DFT results

formula & space group & system & method & remark & E$_{surf}$ [J/m^2] & lab value \\
\hline
monoclinic CoIrGeSi(001) surface & P2$_{1}$, #4 & film 14.1 angstroms in thickness & SevenNet-0 (machine-learned potential) & - & 0.97 & - \\
monoclinic Li-Ag compound LiAg$_{2}$(001) surface & P2/m, #10 & film 20.7 angstroms in thickness & PBEsol & - & 0.89 & - \\
hexagonal close-packed Pb(0001) surface & - & film 11.9 angstroms in thickness & MEAM (force field) & - & 0.35 & Pb (fcc, Fm-3m): mean surface energy 0.56 J/m² \\
hexagonal ordered Ta$_{0.5}$Nb$_{0.5}$N(11$\bar{2}$0) surface & P$\bar{6}$m2, #187 & film 7.4 angstroms in thickness & PET-OMAD-S (machine-learned potential) & - & 2.95 & - \\
trigonal lutetium copper sulfide LuCuS$_{2}$(11$\bar{2}$0) surface & P3m1, #156 & film 5.7 angstroms in thickness & PET-OMAD-S (machine-learned potential) & - & 0.79 & - \\
rhombohedral ZnGeN$_{2}$(11$\bar{2}$0) surface & R3m, #160 & film 9.7 angstroms in thickness & PET-OMAD-S (machine-learned potential) & - & 1.24 & - \\
orthorhombic zirconium titanium nitride ZrTiN(100) surface & Pmn2$_{1}$, #31 & film 4.8 angstroms in thickness & PET-OMat-S (machine-learned potential) & - & 2.12 & - \\
tetragonal vanadium niobium oxide VNbO$_{4}$(100) surface & I$\bar{4}$m2, #119 & film 7.7 angstroms in thickness & MACE-MPA-0 (machine-learned potential) & - & 0.69 & - \\
zinc-blende AlP(110) surface & - & film 11.6 angstroms in thickness & PBE & doubtful: it includes the strain energy of another functional's geometry & 0.90 & - \\
orthorhombic rhodium germanide RhGe(001) surface & Pnma, #62 & film 9.7 angstroms in thickness & PBEsol & - & 1.82 & - \\
C49 HfSi$_{2}$(001) surface & Cmcm, #63 & film 7.3 angstroms in thickness & PET-MAD-S 1.6 (machine-learned potential) & - & 1.76 & - \\
rhombohedral Ru-Rh compound RuRh(11$\bar{2}$0) surface & R$\bar{3}$m, #166 & film 5.3 angstroms in thickness & PBEsol & - & 3.13 & - \\